Formula; Space group; System; Theory; DOS within ~0.2 eV of E_F [states/eV per atom]
YRu2Si2; I4/mmm; (100) surface, 6.2 Å film; PBEsol; 0.668
MnP-type zirconium monotelluride(001) slab; -; film 10.5 angstroms in thickness; LDA; 0.916